First-principles data

- CO₂_ads on ruthenium (101̄1): detailed balance with unit sticking on optB88-vdW//rev-vdW-DF2 (remark: the same calculation in rev-vdW-DF2 missed its lab check on binding energies) log10 of the desorption rate constant in s⁻¹ (200 °C) 8.1, log10 of the desorption rate constant in s⁻¹ (300 °C) 9.6, log10 of the desorption rate constant in s⁻¹ (400 °C) 10.5
- chd adsorbed on Mo/N-terminated β-Mo2N(001), chd: 1,3-cyclohexadiene: detailed balance with unit sticking on optB88-vdW//rev-vdW-DF2 (remark: the same calculation in rev-vdW-DF2 missed its lab check on binding energies) log10 of the desorption rate constant in s⁻¹ (200 °C) -9.7, log10 of the desorption rate constant in s⁻¹ (300 °C) -4.8, log10 of the desorption rate constant in s⁻¹ (400 °C) -1.4
- BH₂N(C(CH₃)(NCH₃))(CH₃) on Rh(111): detailed balance with unit sticking on rev-vdW-DF2 (remark: this method missed its lab check on binding energies) log10 of the desorption rate constant in s⁻¹ (200 °C) -10.4, log10 of the desorption rate constant in s⁻¹ (300 °C) -5.1, log10 of the desorption rate constant in s⁻¹ (400 °C) -1.5
- Si₂H₆ adsorbed on the (110) facet of tetragonal-phase MoSi₂ terminated by molybdenum and silicon: detailed balance with unit sticking on r2SCAN+rVV10//rev-vdW-DF2 (remark: the same calculation in rev-vdW-DF2 missed its lab check on binding energies; an adsorbate has partly split) log10 of the desorption rate constant in s⁻¹ (200 °C) -7.1, log10 of the desorption rate constant in s⁻¹ (300 °C) -2.9, log10 of the desorption rate constant in s⁻¹ (400 °C) 0.1
- adsorbed cyclic C(CHCH₃)CHCHCHCH on the NiAl(110) surface exposing both Al and Ni: detailed balance with unit sticking on optB88-vdW//rev-vdW-DF2 (remark: the same calculation in rev-vdW-DF2 missed its lab check on binding energies) log10 of the desorption rate constant in s⁻¹ (200 °C) 5.5, log10 of the desorption rate constant in s⁻¹ (300 °C) 7.8, log10 of the desorption rate constant in s⁻¹ (400 °C) 9.3
- atomic I adsorbed on Si/Ti-terminated C54-TiSi2(131) (axes a < b < c): detailed balance with unit sticking on optB88-vdW//rev-vdW-DF2 (remark: the same calculation in rev-vdW-DF2 missed its lab check on binding energies) log10 of the desorption rate constant in s⁻¹ (200 °C) -20.1, log10 of the desorption rate constant in s⁻¹ (300 °C) -14.2, log10 of the desorption rate constant in s⁻¹ (400 °C) -10.0
- Al(C2H5)2Cp adsorbed on Al/Rh-terminated RhAl(110): detailed balance with unit sticking on optB88-vdW//rev-vdW-DF2 (remark: the same calculation in rev-vdW-DF2 missed its lab check on binding energies) log10 of the desorption rate constant in s⁻¹ (200 °C) -3.9, log10 of the desorption rate constant in s⁻¹ (300 °C) 0.4, log10 of the desorption rate constant in s⁻¹ (400 °C) 3.4
- atomic F adsorbed on Ni/Si-terminated NiSi(010) (axes b < a < c): detailed balance with unit sticking on RPBE//rev-vdW-DF2 (remark: the same calculation in rev-vdW-DF2 missed its lab check on binding energies) log10 of the desorption rate constant in s⁻¹ (200 °C) -38.0, log10 of the desorption rate constant in s⁻¹ (300 °C) -28.9, log10 of the desorption rate constant in s⁻¹ (400 °C) -22.4
- Mo(111) with adsorbed SiH₃OC(CH₃)(CHC(CH₃)(O)): detailed balance with unit sticking on optB88-vdW//rev-vdW-DF2 (remark: the same calculation in rev-vdW-DF2 missed its lab check on binding energies; a lower, chelated state may have been missed) log10 of the desorption rate constant in s⁻¹ (200 °C) -20.1, log10 of the desorption rate constant in s⁻¹ (300 °C) -13.2, log10 of the desorption rate constant in s⁻¹ (400 °C) -8.4
- CH₃CH₂CH₂CH₃ adsorbed on the (110) facet of Al₃Ti with Al as the terminating layer: detailed balance with unit sticking on optB88-vdW//rev-vdW-DF2 (remark: the same calculation in rev-vdW-DF2 missed its lab check on binding energies) log10 of the desorption rate constant in s⁻¹ (200 °C) 11.3, log10 of the desorption rate constant in s⁻¹ (300 °C) 11.9, log10 of the desorption rate constant in s⁻¹ (400 °C) 12.4
- Si₂Cl₆ on Si/Ti-terminated Ti₅Si₃(0001): detailed balance with unit sticking on r2SCAN+rVV10//rev-vdW-DF2 (remark: the same calculation in rev-vdW-DF2 missed its lab check on binding energies; run without spin, with rev-vdW-DF2's change with spin added; the program warned about an electronic state; some starts fell apart, so it may be short-lived) log10 of the desorption rate constant in s⁻¹ (200 °C) 5.7, log10 of the desorption rate constant in s⁻¹ (300 °C) 7.7, log10 of the desorption rate constant in s⁻¹ (400 °C) 9.0
- CH₃CHO_ads on iridium (211): detailed balance with unit sticking on optB88-vdW//rev-vdW-DF2 (remark: the same calculation in rev-vdW-DF2 missed its lab check on binding energies) log10 of the desorption rate constant in s⁻¹ (200 °C) 0.7, log10 of the desorption rate constant in s⁻¹ (300 °C) 3.6, log10 of the desorption rate constant in s⁻¹ (400 °C) 5.6
- C₂H₂ adsorbed on Ni-terminated δ-Ni₂Si(100) (axes b < a < c): detailed balance with unit sticking on optB88-vdW//rev-vdW-DF2 (remark: the same calculation in rev-vdW-DF2 missed its lab check on binding energies) log10 of the desorption rate constant in s⁻¹ (200 °C) -3.1, log10 of the desorption rate constant in s⁻¹ (300 °C) 0.4, log10 of the desorption rate constant in s⁻¹ (400 °C) 2.9
- adsorbed cyclic CH₂CH₂CH₂CH₂CH₂CH₂CHCH on the IrAl(110) surface exposing both Al and Ir: detailed balance with unit sticking on optB88-vdW//rev-vdW-DF2 (remark: the same calculation in rev-vdW-DF2 missed its lab check on binding energies) log10 of the desorption rate constant in s⁻¹ (200 °C) 2.3, log10 of the desorption rate constant in s⁻¹ (300 °C) 5.0, log10 of the desorption rate constant in s⁻¹ (400 °C) 6.9
- SiBr₄ adsorbed on the (101̄2) facet of TaSi₂ with Si as the terminating layer: detailed balance with unit sticking on r2SCAN+rVV10//rev-vdW-DF2 (remark: the same calculation in rev-vdW-DF2 missed its lab check on binding energies) log10 of the desorption rate constant in s⁻¹ (200 °C) 11.6, log10 of the desorption rate constant in s⁻¹ (300 °C) 12.4, log10 of the desorption rate constant in s⁻¹ (400 °C) 12.9
- SiH₃CH₃ adsorbed on the (101̄2) facet of NbSi₂ with Si as the terminating layer: detailed balance with unit sticking on r2SCAN+rVV10//rev-vdW-DF2 (remark: the same calculation in rev-vdW-DF2 missed its lab check on binding energies) log10 of the desorption rate constant in s⁻¹ (200 °C) 7.2, log10 of the desorption rate constant in s⁻¹ (300 °C) 8.8, log10 of the desorption rate constant in s⁻¹ (400 °C) 10.0
- AlH2(CH2CHCH2) adsorbed on Al/Co-terminated CoAl(110): detailed balance with unit sticking on RPBE//rev-vdW-DF2 (remark: the same calculation in rev-vdW-DF2 missed its lab check on binding energies; some starts fell apart, so it may be short-lived) log10 of the desorption rate constant in s⁻¹ (200 °C) -12.4, log10 of the desorption rate constant in s⁻¹ (300 °C) -7.4, log10 of the desorption rate constant in s⁻¹ (400 °C) -3.9
- cod adsorbed on Si-terminated PtSi(011) (axes b < a < c), cod: 1,5-cyclooctadiene: detailed balance with unit sticking on r2SCAN+rVV10//rev-vdW-DF2 (remark: the same calculation in rev-vdW-DF2 missed its lab check on binding energies) log10 of the desorption rate constant in s⁻¹ (200 °C) -5.6, log10 of the desorption rate constant in s⁻¹ (300 °C) -1.4, log10 of the desorption rate constant in s⁻¹ (400 °C) 1.4